Calculated properties

Sr5Ru3 in No. 166
functional: DFT (r2SCAN)
largest atomic moment: 0.14 μB
magnetisation: 0.03 T

ZrSe2S in Pnma
functional: r2SCAN+rVV10
volume: 22.8 Å³/atom

Ba3WInP4 in I4/mcm
functional: DFT (r2SCAN)
volume: 28.9 Å³/atom

Ti4Ru3Cu3 in No. 166
functional: DFT (r2SCAN)
density: 7.83 g/cm³
energy above competing phases: 217 meV/atom
cohesive energy: 5.26 eV/atom
states at Fermi level: 0.60 per eV per atom

Cu2CoSe3 in No. 194
functional: r2SCAN+rVV10
density: 6.59 g/cm³
energy above competing phases: 49 meV/atom
cohesive energy: 3.80 eV/atom
states at Fermi level: 0.32 per eV per atom

Cr3Mn2(103) slab in No. 139
functional: r2SCAN+rVV10
work function: 4.30 eV

CuSi2P3 in No. 44, nonmagnetic calculation
functional: DFT (r2SCAN)
bulk modulus: 106 GPa

Hg3Se2 in R-3m
functional: r2SCAN+rVV10
energy of formation: -0.11 eV/atom

Sr2FeSi2O7 in No. 113
functional: r2SCAN+U
calculated band gap: 2.49 eV

MgAuScSiS4 in No. 1
functional: r2SCAN+rVV10
volume: 20.1 Å³/atom

Sc2Sn in P4/nmm
functional: DFT (r2SCAN)
density: 4.85 g/cm³
energy above competing phases: 26 meV/atom
cohesive energy: 4.42 eV/atom
states at Fermi level: 0.62 per eV per atom

Ag2Zn3O4 in R-3m
functional: DFT (r2SCAN)
calculated least direct gap: 0.93 eV

Ru3Au5 in No. 63
functional: DFT (r2SCAN)
density: 16.69 g/cm³
energy above competing phases: 37 meV/atom
cohesive energy: 4.46 eV/atom
states at Fermi level: 0.49 per eV per atom

Mg2CON2 in No. 15
functional: r2SCAN+rVV10
net moment: 0.00 μB/atom

ScFe3C in Pm-3m
functional: DFT (r2SCAN)
remark: the magnetic order is undecided
largest atomic moment: 2.02 μB
magnetisation: 0.00 T
size of the spin polarisation at Fermi level: 0.00 %
lead of parallel spins over the best other order: -20 meV per magnetic atom

CuIn2GeO6 in No. 15
functional: r2SCAN+rVV10
density: 6.26 g/cm³
energy above competing phases: 28 meV/atom
cohesive energy: 4.72 eV/atom

Y2BiCl(0001) slab in No. 194
functional: DFT (r2SCAN)
ionization energy: 3.11 eV

NaGaH4 in No. 141
functional: r2SCANh
calculated band gap: 5.04 eV

La3YO6 in P-3m1, no spin
functional: DFT (r2SCAN)
volume: 15.8 Å³/atom

CdMn3Se4 in No. 51
functional: r2SCAN+rVV10
largest atomic moment: 4.35 μB
magnetisation: 0.00 T
lead of parallel spins over the best other order: -135 meV per magnetic atom

SrCo2GeO6 in No. 62
functional: r2SCAN+U
volume: 10.3 Å³/atom

NbMo2O6 in No. 7
functional: r2SCAN+U
largest altermagnetic splitting: 0.17 eV
mean altermagnetic splitting: 0.033 eV
lead of the best altermagnetic order over the best other: 6.0 meV per magnetic atom

La2Zn3P4 in No. 164
functional: r2SCAN+rVV10
energy of formation: -0.97 eV/atom

Ba3Sn3N4 in No. 129
functional: DFT (r2SCAN)
volume: 22.3 Å³/atom

ZnPdV2O6 in C2/m
functional: r2SCAN+U
remark: the magnetic order is undecided
net moment: 0.04 μB/atom

Au2GeMoO6 in No. 5
functional: DFT (r2SCAN)
calculated band gap: 0.00 eV

La8Fe4Ti4GeAsP2N12 in No. 25
functional: DFT (r2SCAN)
remark: the magnetic order is undecided
net moment: 0.03 μB/atom

TlNiInI6 in No. 14
functional: r2SCAN+U
energy of formation: -0.55 eV/atom

MoBeB in No. 194
functional: DFT (r2SCAN)
volume: 9.3 Å³/atom

Mg3MnScN4 in No. 11
functional: DFT (r2SCAN)
volume: 12.2 Å³/atom

KAl2SbO6 in No. 12
functional: DFT (r2SCAN)
density: 3.60 g/cm³
energy above competing phases: 55 meV/atom
cohesive energy: 5.25 eV/atom

Sr2SnC3 in No. 47
functional: r2SCAN+rVV10
calculated band gap: 0.00 eV